Calculated properties

Compound, Symmetry, System, Functional, Remark, Result
a-In2O3, -, "In atom (bonded to 5 O; to 6 O without the defect; 2.78 Å from the defect) at interstitial H (charge -1; as H on metal; nearest metals In at 1.9 Å, In at 2.0 Å, In at 2.8 Å, In at 3.0 Å and In at 3.3 Å)", HSE06 on r2SCAN geometries, "such values missed their lab check, which had only other elements; a learned potential made the glass; usually not the lowest form at this charge", quadrupole coupling C_Q of ¹¹⁵In 353 MHz
additional F atom in a-Ti47N33O20, -, "in one cell, at the highest saddle of the easiest endless path, with nearby atoms Ti 2.01, Ti 2.16, O 2.28, Ti 2.42, Ti 2.47 Å away, without zero-point energy", PBEsol on rescaled r2SCAN geometries, "not checked against measurements; the glass itself settled at a saddle, which makes this unsure; a cell of the glass isn't fully settled; the settled glass's own saddles weren't calculated, which makes the barrier unsure; for H in metallic glasses such barriers are mostly above the measured ones; a learned potential made the glass", "activation energy of permeation (per atom, from F2 gas) -2.20 eV"
Th diffusion in the Σ9 symmetric tilt grain boundary of fcc Ir with (221) boundary plane and [1-10] tilt axis, -, -, DFT (PBEsol), the same calculation in r2SCAN missed its lab check, "activation energy including any defect formation (along [1-10]) 3.45 eV; activation energy including any defect formation (along [11-4]) 4.62 eV; activation energy in the easiest direction minus the bulk's 0.07 eV; activation energy in the easiest direction minus the bulk's, plus the segregation energy -3.20 eV"
gas-phase Fe(CO)2(PF3)⁺ production via e⁻ + Fe(CO)3(PF3) → Fe(CO)2(PF3)⁺ + CO + 2e⁻, -, -, PBE0-D3(BJ)//ωB97X-D3(BJ), not checked against measurements; a ground state's spin is unsure, thermochemical threshold energy at 0 K 8.57 eV
amorphous Ga-Zn oxide (Ga:Zn = 5:1), -, "Ga atom (bonded to 5 O; 3.55 Å from the defect) at an O vacancy (charge +2; the missing O was bonded to 3 Ga; nearest metals Ga at 1.8 Å, Ga at 2.0 Å, Ga at 2.4 Å, Ga at 3.2 Å and Ga at 3.2 Å)", LAK on r2SCAN geometries, "such values missed their lab check; a learned potential made the glass; the sign means little, as η is near 1", quadrupole coupling C_Q of ⁷¹Ga -16.1 MHz
SiHSiH* → 2 SiH* on Rh(100), -, -, harmonic transition-state theory on optB88-vdW//rev-vdW-DF2, the same calculation in rev-vdW-DF2 missed its lab check on barriers, "log10 of the backward rate constant in s⁻¹ (300 °C, per site at unit coverages) 3.1"
amorphous In-Ga-Zn oxide (In:Ga:Zn = 1:2:1), -, "Zn atom (bonded to 4 O; 3.10 Å from the defect) at an O vacancy holding two H (charge +2; as one H on metal and a hydroxyl; the missing O was bonded to 2 In, 1 Ga and 1 Zn; nearest metals Zn at 2.0 Å, In at 2.2 Å, In at 2.3 Å, Ga at 2.5 Å and In at 3.4 Å)", HSE06 on r2SCAN geometries, such values missed their lab check; a learned potential made the glass, quadrupole coupling C_Q of ⁶⁷Zn 33.2 MHz
the reaction Al(dmap)Cl2* → AlCl2* + dmap* on Al/Cu-terminated η2-CuAl(001) (axes b < c < a), -, dmap: 1-dimethylamino-2-propoxide, rev-vdW-DF2, this method puts whole depositions too far uphill, reaction energy (each species adsorbed separately) 0.36 eV
orthorhombic (Pca2_1) Hf0.5Zr0.5O2(001) ferroelectric capacitor with N-terminated TiN(111) electrodes at zero bias, -, "8 cation planes thick, ordered alloy, rock-salt TiN strained to fit the film, abrupt single-domain model, polarization counted from cubic fluorite, with 1 O removed for each outermost cation at its top interface, polarized away from the top interface", LDA on r2SCAN+rVV10 geometries, not checked against measurements, out-of-plane electric field in the film (negative if it opposes the polarization) 11.4 MV/cm
F_O defect in amorphous InGaZnO4, -, "at an O site originally bonded to Ga at 1.81 Å, Zn at 2.00 Å, In at 2.10 Å", HISS, a learned potential made the glass; not checked against measurements; one site in one model, "Fermi level, counted upwards from the conduction band minimum, at which the ion takes two electrons and parts into a neutral O vacancy and a distant ion (charge +1) 0.01 eV"
"Si(100)-(2×1), with one H on each dimer atom", -, "etch step Br2(g) → Br (on a further Si) + Br (on a further Si), with the surface's Si-Si parted, and Si-H formed (the first reaction of Br2 near the Si-Si back bond of (*Si)SiBr3; once the site has reacted with 2 HBr), 1.18 nm² cell", transition-state theory on rev-vdW-DF2//r2SCAN+rVV10, r2SCAN+rVV10 missed its lab check on barriers; another bond may react more easily, "log10 of the rate of crossing the barrier in s⁻¹ (from the gas at 1 Torr, per free site, 25 °C) -8.4; log10 of the rate of crossing the barrier in s⁻¹ (from the gas at 1 Torr, per free site, 250 °C) -4.2; log10 of the rate of crossing the barrier in s⁻¹ (from the gas at 1 Torr, per free site, 600 °C) -1.8; log10 of the rate constant of crossing the barrier in s⁻¹ (from the adsorbed state, 25 °C) -4.4; log10 of the rate constant of crossing the barrier in s⁻¹ (from the adsorbed state, 250 °C) 2.4; log10 of the rate constant of crossing the barrier in s⁻¹ (from the adsorbed state, 600 °C) 6.1"
rutile TiO2, P4_2/mnm, "titanium vacancy (V_Ti), net spin 1 μB at charge -3 and 0 μB at charge -4", DD-r2SCAN, one charge is never the lowest (negative U); depends on the cell's size; the host itself traps this carrier about as well, transition level above valence band (-3/-4) 0.38 eV; transition level below conduction band (-3/-4) 3.09 eV
CH3CN* dissociation to CH2CN* and H* on the Al/Co-terminated CoAl(110) surface at a preadsorbed Al coverage of 14.3 nm⁻², -, 0.91 nm² cell, RPBE//rev-vdW-DF2, not checked against measurements, reaction energy (each species adsorbed separately) -0.77 eV
Si3Ge (P-4m2) doped with indium to 1.9×10²⁰ cm⁻³ (0.521% of the silicon sites), -, "ordered alloy, periodic array of neutral dopants, site beside 2 Si and 2 Ge, at the undoped r2SCAN lattice, site symmetry mm2, no spin-orbit coupling", DFT (r2SCAN), "not checked against measurements; another form is close in energy, and other methods may prefer it", shift of the valence band edge on doping (aligned at the host's cores) 0.071 eV; spectral weight kept by the valence band edge 83 %; share of the valence band edge on In 3.5 %; shift of the conduction band edge on doping (aligned at the host's cores) 0.012 eV; spectral weight kept by the conduction band edge 99 %; share of the conduction band edge on In 0.3 %
bare AlN (10-10) substrate, -, "C atom (in C2H5; bonded to 2 H and C, and to Al of the surface) of reacted GaEt3 (split into C4H10Ga (on Al and N) and C2H5 (on Al)), coverage 1.08 per nm²", HSE06 ΔSCF on r2SCAN+rVV10 geometries, not checked against measurements; other products may be lower, "core-level C 1s binding-energy shift (relative to C bonded to 2 H, C and Ga in gaseous GaEt3) -1.81 eV"
AlF3, -, "F recoil, α-AlF3 structure, bonded to 2 Al, 176-atom cell at 0 K, kicked along [0.7 0.3 -1 0.95], 28° from pointing at a bonded neighbour, on a line that passes 0.8 Å from the F atom 5.0 Å ahead", r2SCAN molecular dynamics, -, farthest excursion of the struck atom (after a recoil of 35.7 eV) 4.01 Å; farthest excursion of the struck atom (after a recoil of 39.1 eV) 4.24 Å; farthest excursion of the struck atom (after a recoil of 42.8 eV) 4.41 Å